Simulation summary

Calculations on the reaction MoCl5 → MoCl4* + Cl* at a full inhibitor layer of (dimethylamino)trimethylsilane (bound by SiMe3(NMe2) → SiC3H9* + C2H6N*; 0.7 per nm²) on dried amorphous SiO2, with strained, exposed Si and 1.4 free OH per nm² (1.45 nm² cell, gas at 10 Pa) with transition-state theory on rev-vdW-DF2//r2SCAN+rVV10 (remark: not checked against measurements; one patch of a glass that a learned potential made; the product can fall back, so it assumes a further step that takes 1 s; the slab has a lower form; with estimated vibrations) yield a log₁₀ of the net reaction rate per surface site (s⁻¹) at 250 °C, side reactions ignored of -4.6, a log₁₀ of the net reaction rate per surface site (s⁻¹) at 400 °C, side reactions ignored of -6.4 and a log₁₀ of the net reaction rate per surface site (s⁻¹) at 550 °C, side reactions ignored of -7.7. With transition-state theory on r2SCAN+rVV10, we obtain for the reaction Ru(tmm)(CO)3 → Ru(tmm)(CO)2* + CO* (Ru(tmm)(CO)3 = tricarbonyl(trimethylenemethane)ruthenium) at a full inhibitor layer of ethanol (bound by EtOH → C2H5O* + ½ H2; 5.4 per nm²), less one molecule per cell, on bare cobalt(0001) (cell footprint 1.47 nm², gas pressure set to 10 Pa) (remark: not checked against measurements; from a constrained structure, not a true saddle; the product can fall back, so it assumes a further step that takes 1 s; the reference layer relaxed to a lower form; the top may be a constrained point on the way into the layer; with estimated vibrations) a log₁₀ of the net reaction rate per surface site (s⁻¹) at 150 °C, side reactions ignored of -9.4, a log₁₀ of the net reaction rate per surface site (s⁻¹) at 250 °C, side reactions ignored of -10.5 and a log₁₀ of the net reaction rate per surface site (s⁻¹) at 350 °C, side reactions ignored of -11.2. With transition-state theory on optB88-vdW//r2SCAN+rVV10, we obtain for the reaction Ru(tmm)(CO)3 → Ru(tmm)(CO)2* + CO (Ru(tmm)(CO)3 = tricarbonyl(trimethylenemethane)ruthenium) at a full inhibitor layer of acetic acid (bound by AcOH + NH2* → C2H3O2* + NH3; 4.3 per nm²), less one molecule per cell, on non-crystalline Si$_{3}$N$_{4}$ with 4.3 surface NH$_{2}$ and 4.3 surface NH per square nanometer (cell footprint 1.16 nm², gas pressure set to 10 Pa) (remark: not checked against measurements; its edge-sharing tetrahedra may be unusually reactive; one patch of a glass that a learned potential made; the slab has a lower form; with estimated vibrations) a log₁₀ of the net reaction rate per surface site (s⁻¹) at 150 °C, side reactions ignored of -10.0, a log₁₀ of the net reaction rate per surface site (s⁻¹) at 250 °C, side reactions ignored of -8.2 and a log₁₀ of the net reaction rate per surface site (s⁻¹) at 350 °C, side reactions ignored of -6.9. Calculations on the reaction HfCl4 → HfCl3* + Cl* at a full inhibitor layer of iodoethane (bound by EtI → C2H4* + I* + ½ H2; 2.5 per nm²) on bare ruthenium(0001) (cell footprint 1.57 nm², gas pressure set to 10 Pa) with transition-state theory on r2SCAN+rVV10 (remark: not checked against measurements; an unconfirmed saddle; the inhibitors move aside, over an unknown barrier; the product can fall back, so it assumes a further step that takes 1 s; with estimated vibrations) yield a log₁₀ of the net reaction rate per surface site (s⁻¹) at 150 °C, side reactions ignored of -5.9, a log₁₀ of the net reaction rate per surface site (s⁻¹) at 250 °C, side reactions ignored of -6.9 and a log₁₀ of the net reaction rate per surface site (s⁻¹) at 350 °C, side reactions ignored of -7.8.